DFT results

lead monoxide (PbO) [Pnma, #62], under an applied pressure of 1 GPa / r2SCAN+rVV10 / lattice parameter along the a axis: 11.86 Å / cell length b: 3.477 Å / lattice parameter c: 3.521 Å / density: 10.21 g/cc / mean nearest-neighbour distance: 2.217 Å / smallest first-neighbour distance of oxygen: 2.217 Å; vs expt.: PbO (red, tetragonal, P4/nmm) at ambient pressure: density = 9.28 g/cm³ (293 K)
HfTiS2Se2 [P-3m1] / r2SCAN+D3(BJ) / calculated VBM–CBM gap: 0.00 eV
Ru₂Ag [R32, #155] / WC / near-Fermi-level density of states (DOS, window half-width ≈ 0.2 eV): 1.496 states/eV per atom
CuNbAl₂ [P4/mmm, #123], fixed TiNbAl₂ cell / r2SCAN / mean nearest-neighbour distance: 2.814 Å / average distance from the Cu site to its 12 nearest neighbors: 2.844 Å
Y2PtAu [P4/mmm], on the lattice of Ca2PtAu / HISS (remark: doubtful) / near-Fermi-level density of states (DOS, window half-width ≈ 0.2 eV): 0.468 states/eV per atom / ⟨vF⟩: 7.948 10⁵ m/s
YAlTe₂ [Pm, #6] / PET-MAD-S 1.6 (machine-learned potential) / shear modulus (VRH average): 29.98 GPa / VRH-averaged elastic modulus E: 75.33 GPa / Poisson's ratio νH in the Hill approximation: 0.256 / polycrystalline longitudinal elastic wave velocity vl: 4.003 km s⁻¹ / polycrystalline transverse sound velocity: 2.292 km s⁻¹ / elastic Debye temperature θD: 252.7 K
ordered TiW₀.₅Mo₀.₅SSe₃ [Pmm2, #25] / rVV10 (remark: without LO-TO splitting) / maximum zone-center phonon frequency (no LO-TO splitting): 362 cm^-1
La₄Se₃OAt₄ [Cm, #8] / r2SCAN+D3(BJ) / density: 6.122 g/cc / mean nearest-neighbour distance: 2.896 Å / lattice parameter along the a axis: 22.29 Å / cell length b: 4.907 Å / lattice parameter c: 8.235 Å / interaxial angle β in the conventional cell: 96.83 degrees
HfNb₂N [P4/nmm, #129] / r2SCAN / density: 10.41 g/cc / mean nearest-neighbour distance: 2.329 Å / lattice parameter along the a axis: 3.279 Å / lattice parameter c: 11.23 Å / mean first-shell distance ⟨R⟩ for the Nb site: 2.803 Å
ordered GaP₀.₄As₀.₄Sb₀.₂ [I4̄m2, #119] / PET-OMat-S (machine-learned potential) / E_f: -0.29 eV/atom
YScAsTe [R3m, #160] / PET-OMat-S (machine-learned potential) / incompressibility: 69 GPa
Ba₂Sr₂Li₃AgAs₄ [Imm2, #44] / PBEsol / volume: 24.8 Å³/atom